Simulation summary

r²SCAN run on amorphous phase of InGaZnO4 (3 K/ps quench), In atom (bonded to 6 O; 3.85 Å from the defect) at an O vacancy holding one H (charge -1; as H on metal; the missing O was bonded to 2 In and 1 Ga; nearest metals Ga at 1.5 Å, In at 1.8 Å, In at 2.3 Å, Zn at 3.1 Å and Zn at 3.2 Å) (remark: such values missed their lab check, which had only other elements; a learned potential made the glass; it may ionize in a larger cell; metals trap two of the electrons, and in HSE06 such forms are almost never as stable as charge +1) finished: ¹¹⁵In C_Q = -196 MHz, asymmetry parameter η of the electric field gradient tensor = 0.56
a collision-limit estimate on CCSD(T)//PBE0-D3(BJ) run on gas-phase reaction Hf(NMe2)3(OMe) → Hf(NMe2)2(OMe) + NMe2 (remark: not checked against measurements) finished: log10 of an upper bound on the high-pressure rate constant in s⁻¹ at 200 °C = -23.1, log10 of an upper bound on the high-pressure rate constant in s⁻¹ at 300 °C = -15.5, log10 of an upper bound on the high-pressure rate constant in s⁻¹ at 400 °C = -10.2
ωB97M-V//ωB97X-D3(BJ) run on the gas-phase dissociative ionization e⁻ + AsHF → AsH + F⁺ + 2 e⁻ (remark: not checked against measurements) finished: thermodynamic energy threshold E_thr at 0 K = 21.67 eV
a collision-limit estimate on r²SCAN-D4//PBE0-D3(BJ) run on gas-phase reaction PtI4 → PtI3 + I (remark: not checked against measurements; the program warned about an electronic state; a species has a lower, rearranged form) finished: log10 of an upper bound on the high-pressure rate constant in s⁻¹ at 200 °C = 0.8, log10 of an upper bound on the high-pressure rate constant in s⁻¹ at 300 °C = 3.6, log10 of an upper bound on the high-pressure rate constant in s⁻¹ at 400 °C = 5.6
HSE06+D3(BJ)//r²SCAN+rVV10 run on 2-atom molybdenum nucleus on the surface of monolayer WSe2, prior to any reaction with the substrate (remark: the same calculation in r2SCAN+rVV10 missed its lab check; rests on an intact structure that is metastable against reacting with the surface) finished: energy of the heaped or upright form less the flat-lying form = 0.19 eV
HSE06 ΔSCF on r²SCAN geometries run on 4H-SiC in P63mc, C on Si's site next to Cl on C's site, 4H polytype, charge +1, on the C site with 4 Si at 1.88 to 1.90 Å and the Si site with 4 C at 1.88 to 1.89 Å, atom: C with 3 C at 1.61 to 1.62 Å, part of the defect (remark: such values missed their lab check) finished: C 1s core-level shift with respect to the site-averaged pristine bulk value = 1.48 eV
rev-vdW-DF2 run on bare (-111) surface of the monoclinic polymorph of HfO2, ordered monolayer of the thiol C11H22S (R-SH → RS* + H*, R = undec-10-enyl, H* on a surface anion), 2-molecule cell, 4.58 molecules/nm² (remark: not checked against measurements; protons moved, so the layer isn't quite the equation's product) finished: energy change per molecule on reaction of the gas with the uncoated surface (negative if energy is released) = -1.92 eV, area-normalised energy of reaction between the uncoated substrate and the vapour (negative when exothermic) = -8.8 eV/nm²
HSE run on wurtzite GaN with Be on 25% of the cation sites and Hf on 25% of the cation sites, stress-free, one quasi-random Ga24Be12Hf12N48 cell (remark: the same calculation in r2SCAN+rVV10 missed its lab check) finished: optical dielectric constant normal to the c-axis = 5.50, optical dielectric constant along the c-axis = 5.68